Simulation summary

| crystal | symmetry | case | functional | remark | result |
|---|---|---|---|---|---|
| the product complex of the gas-phase abstraction Si(CH3)3(N(CH3)2) + F → Si(CH2)(CH3)2(N(CH3)2) + HF | - | doublet | PBE0-D3(BJ)//ωB97X-D3(BJ) | not checked against measurements | enthalpy relative to the separated reactants at 298 K -193.1 kJ mol⁻¹ |
| gas-phase reaction SiBr$_4$ + H$_2$O$_2$ → SiBr$_3$OOH + HBr | - | - | ωB97M-V//ωB97X-D3(BJ) | - | heat of reaction ΔH at 298 K -13.2 kJ mol⁻¹; ΔG$_{rxn}$ (100 °C, 1 bar) -15.2 kJ mol⁻¹; ΔG$_{rxn}$ (200 °C, 1 bar) -16.0 kJ mol⁻¹; ΔG$_{rxn}$ (300 °C, 1 bar) -16.9 kJ mol⁻¹; ΔG$_{rxn}$ (400 °C, 1 bar) -18.0 kJ mol⁻¹ |
| Al$_2$MgO$_4$ spinel | - | Zr$_{\mathrm{Mg}}$ | DFT (r2SCAN) | the spin is unsure | unpaired electron count at charge +2 0.0; unpaired electron count at charge +1 1; unpaired electron count at charge 0 2; local magnetic moment on the Zr atom in charge state +1, within its PAW sphere 0.74 μB; local magnetic moment on the Zr atom in charge state 0, within its PAW sphere 1.32 μB |
| Nb substituting for one Si atom in the outermost layer of the Mo/Si-terminated tetragonal MoSi$_2$(110) surface | - | - | r²SCAN+rVV10 on rescaled rev-vdW-DF2 geometries | the same calculation in rev-vdW-DF2 missed its lab check on pure metals | formation energy of substitutional Nb on the Si site (referenced to the elemental solids) 0.33 eV; seg. energy (ref. like site at depth 4.5 Å, negative favors this site) -2.07 eV |
| Ca/W co-substituted Pca2₁ HfO$_2$ (Ca on 3.12% of cation sites, W on 3.12% of cation sites) | - | stress-free, one quasi-random Hf30CaWO64 cell, uniform polarization reversal with oxygen crossing the cation planes, through Pbcm | DFT (r2SCAN) | not checked against measurements | polarization switching barrier 175.5 meV per formula unit; relative energy of the reversed state (initial state = 0, dopants not redistributed) 0.6 meV per formula unit; spontaneous polarization P$_s$ (half the switched charge along c) 70.0 μC/cm² |
| MgO | - | Hg$_{\mathrm{Mg}}$, net spin 0 μB at charge 0 and 1 μB at charge -1 | HISS | such values missed their lab check | E$_{abs}$ for electron photoemission to the conduction band from q = -1 (vertical) 2.70 eV; vertical emission energy for radiative hole capture at charge state -1 5.11 eV |
| Sn at the Σ13 (431)[-111] symmetric tilt grain boundary in bcc Mo | - | substituting for Mo, 3.95 solute atoms per nm² | r²SCAN + Landauer transport | this method missed its lab check on pure metals' clean boundaries; may not be converged | excess specific resistance relative to the clean boundary 0.245 fΩ m²; resistance-area product 1.06 fΩ m²; mean electron reflectivity 55.5 %; Landauer–Büttiker conductance per unit area 0.5258 ×10¹⁵ S/m² |
| CHNH(ads) → CH(ads) + NH(ads) on HfSi(210) (Si termination, cell axes b < c < a) | - | - | harmonic transition-state theory on optB88-vdW//rev-vdW-DF2 | the same calculation in rev-vdW-DF2 missed its lab check on barriers | log10 k$_f$(200 °C) in s⁻¹ 3.5; log10 k$_f$(300 °C) in s⁻¹ 5.3; log10 k$_f$(400 °C) in s⁻¹ 6.5; log10 of the site-normalized backward rate constant in s⁻¹ at unit coverages, 300 °C -4.9 |
| one Ga atom on free-standing monolayer 1H-WSe2 with one Se vacancy in the upper face | - | - | RPBE on r²SCAN+rVV10 geometries | the same calculation in r2SCAN+rVV10 missed its lab check | ΔE$_{min}$ (ref. adatom on pristine sheet) -0.80 eV |
| cubic BAs | No. 216 | vanadium on the boron site | hybrid DFT (HSE06) | this method missed its lab check on levels | E$_{ZPL}$ (hole capture, initial charge -1) 0.92 eV; Franck–Condon shift for hole capture at charge -1 0.10 eV; mean energy of the phonons coupled to hole capture by a centre of charge -1 49 meV; HR factor S, lower limit (h⁺ capture, charge state -1) 2.0; classical hole capture barrier (q = -1) 1.69 eV; E$_{em}$ (radiative h⁺ capture, initial charge -1) 0.82 eV |
| polar orthorhombic (Pca21) ZrO2 with Sc on 12.5% of the cation sites and compensating vacancies on 3.12% of the O sites | - | (111) film at 0% biaxial strain, one quasi-random Zr28Sc4O62 cell, uniform polarization reversal with the polar and spacer layers swapping roles | DFT (r2SCAN) | not checked against measurements; the polar phase is strongly distorted | polarization switching barrier 27.8 meV per formula unit; relative energy of the reversed state (initial state = 0, dopants not redistributed) 26.4 meV per formula unit; spontaneous polarization P$_s$ (half the switched charge along c) 37.1 μC/cm² |
| fluorinated wurtzite ZnO(0001), with 5.6 bridging F per nm² | - | Si atom (in C3H9Si; bonded to 3 C, and to F of the surface) of reacted SiMe3Cl (split into C3H9FSi (with F from the slab, with no bond to the surface) and Cl (on Zn)), coverage 0.92 per nm² | PBEsol ΔSCF on r²SCAN+rVV10 geometries | its lab check passed, but had no case like this; the slab has an unscreened polarization field; the slab's own field lowers the top's lines by roughly 0.2 eV against the substrate's; other products may be lower | E$_B$(Si 2p3/2) (adsorbate-free surface E$_{vac}$ = 0, calibrated to one experimental line) 106.95 eV |
| bimolecular gas-phase exchange RhH(CO)$_4$ + Ga(CH$_3$)$_3$ → Rh(CH$_3$)(CO)$_4$ + GaH(CH$_3$)$_2$ | - | - | r²SCAN-D4//ωB97X-D3(BJ) | not checked against measurements | heat of reaction ΔH at 298 K 60.4 kJ mol⁻¹ |
| beta-Ga$_2$O$_3$ | No. 12 | Zn$_{\mathrm{Ga}}$–Li$_{\mathrm{i}}$ complex, charge 0, on the Ga site with 6 O at 1.94 to 2.07 Å | DFT (r2SCAN) | - | q$_{Bader}$(O) averaged over 2 atoms 1.7 Å from the defect center -1.33 e; Bader atomic charge at a single O site (distance to defect centre: 1.9 Å) -1.33 e; Bader atomic charge at a single O site (distance to defect centre: 2.6 Å) -1.30 e; q$_{Bader}$(O) averaged over 2 atoms 2.7 Å from the defect center -1.30 e; Bader atomic charge at a single O site (distance to defect centre: 2.9 Å) -1.34 e; q$_{Bader}$(Ga) averaged over 2 atoms 2.9 Å from the defect center 1.89 e |
| monoclinic HfO2 | P21/c | Ca on Hf's site next to interstitial F, net spin 1 μB at charge -2 and 0 μB at charge -3, in a metastable form at charge -3 | HISS | one charge is never the lowest (negative U); the host also self-traps holes; such values missed their lab check | luminescence band width at 0 K for capture of a hole by the defect with charge -3 0.57 eV |
| amorphous In-Ga-Zn oxide (In:Ga:Zn = 4:1:1) | - | In atom (bonded to 5 O; 3.37 Å from the defect) at an O vacancy with one H 4.1 Å away (charge -1; as H on metal; the missing O was bonded to 3 In and 1 Ga; the metals nearest to the vacant site are In at 1.6 Å, In at 1.7 Å, In at 2.5 Å, In at 3.3 Å and In at 3.4 Å) | LAK on r²SCAN geometries | such values missed their lab check, which had only other elements; a learned potential made the glass; it may ionize in a larger cell; metals trap two of the electrons, and in HSE06 such forms are almost never as stable as charge +1 | ¹¹⁵In C_Q 173 MHz |
| the reaction SiBrCH3* → CH3* + SiBr* on Si/Ti-terminated C54-TiSi2(131) (axes a < b < c) | - | - | RPBE//rev-vdW-DF2 | not checked against measurements | reaction energy with each species adsorbed separately 0.69 eV |
| elementary step SiH$_2$Cl$_2$* → SiHCl$_2$* + H* on the Si termination of TaSi$_2$(10$\bar{1}$2) at 7.9 nm⁻² Br precoverage | - | 1.53 nm² cell | harmonic transition-state theory on r²SCAN+rVV10//rev-vdW-DF2 | the same calculation in rev-vdW-DF2 missed its lab check on clean surfaces' barriers; the surface itself rearranges; the layer rearranges into a higher form than its reference, and a lower one may exist; the layer has a lower arrangement that the search missed; may include a further rebuilding of the surface; the barrier may be far too high, as the top wasn't joined to the reactant; no saddle, as the path falls straight to the products | log10 of the site-normalized backward rate constant in s⁻¹ at unit coverages, 300 °C 2.2 |
| hydroxylated α-Al$_2$O$_3$(1$\bar{1}$02) slab with a terminal OH density of 4.1 nm⁻² and a bridging OH density of 4.1 nm⁻² | - | etch step *Al + *OH + HF(g) + NH3(g) → *Al-F + H2O(g) + NH3(g) (HF turning OH into H2O, with NH3 as the proton's relay), 1.22 nm² cell | r²SCAN+rVV10 | not checked against measurements | combined adsorption energy E$_{ads}$ of both molecules in the pre-reaction complex (negative if favourable) -2.60 eV; ΔE$_{rxn}$ with reactants and products at infinite separation -0.28 eV; energy of reaction for the most favourable site examined, with reactants and products at infinite separation -0.56 eV; reaction energy ΔE$_r$ (free reactants to adsorbed products, desorption excluded) -3.03 eV |
| bare GaAs(110) + 5.9 Cl/nm² | - | recoil ejection of GaCl from the surface, kick along the outward normal to the group GaCl as a whole, which has 2 Ga-As and 1 Ga-Cl bonds to the surface and whose Ga lies 1.95 Å below the highest atom, 1.35 nm² cell at 0 K | RPBE on r²SCAN geometries | not checked against measurements | rigid separation energy of neutral GaCl from the surface (no atoms relaxed) 2.34 eV |
| shorted capacitor of polar (Pca21) Hf0.5Zr0.5O2 (001) on Ti-ended TiN(111) and under Ta-ended TaN(111) | - | 8 cation planes thick, ordered alloy, rock-salt TiN and rock-salt TaN strained to fit the film, abrupt single-domain model, polarization counted from cubic fluorite, at the top electrode | LDA on r²SCAN+rVV10 geometries | the same calculation in r2SCAN+rVV10 missed its lab check; an electrode reconstructed; includes any change in the interface's bonding | electron barrier with polarization pointing away from the electrode minus that with it pointing toward the electrode -0.73 eV |
| VN | P-6m2 | Cl trapped at a vacancy of V, Cl next to 6 N and 3 V, including the vacancy's formation, Cl taken from HCl with release of H2, removed V referred to the pure element | DFT (r2SCAN) | not checked against measurements | solution energy without ZPE correction 10.62 eV; heat of solution with zero-point correction 10.62 eV |
| Si2N2O | Cmc21 | Bi on Si's site, net spin 1 μB at charge -2 and 0 μB at charge -3, in a metastable form at charge -2 | hybrid DFT (HSE06) | it has rearranged away from the named sites; one charge is never the lowest (negative U); the same atoms are lower as another defect | (-3/-2) charge transition level above the VBM 5.23 eV; (-3/-2) charge transition level below the CBM 1.37 eV |
| reactant complex of the gas-phase reaction MoO2(acac)2 + SiH(NH2)3 → MoH(O)(OSi(NH2)3)(acac)2 | - | singlet; second reactant: a molecular model of a hydride on nitride; surface modeled: silicon nitride; acac: acetylacetonate | r²SCAN-D4//ωB97X-D3(BJ) | not checked against measurements | enthalpy relative to the separated reactants at 298 K -29.3 kJ mol⁻¹ |